At the GGA-PBEsol level, a neutral phosphorus-site vacancy (V_P) in tetragonal Sr4SnP (P4/mmm) (24-atom cell, chemical potentials of the pure elements) shows an energy of formation of 3.6 eV.

According to DFT-LDA, ytterbium-site scandium (Sc_Yb) in trigonal YbNiAl (P31m) (substitution level 1/9) (remark: doubtful: it relaxed to a cell whose proportions differ from the given one's by over 8%) has a near-Fermi-level density of states (DOS, window half-width ≈ 0.4 eV) of 2.644 states/eV per atom.

At the r²SCAN+rVV10 level, monoclinic ZrTi3Ni4In2Sb2 (C2) shows a directionally averaged hole effective mass (harmonic mean) of 0.849 m₀.

At the HSE06+D3(BJ) level, a neutral S interstitial in Pt5S4Se6 (P-3m1) (45-atom cell) shows a calculated largest energy gap near the Fermi level of 0.429 eV and a calculated highest occupied to lowest unoccupied eigenvalue gap of 0.429 eV.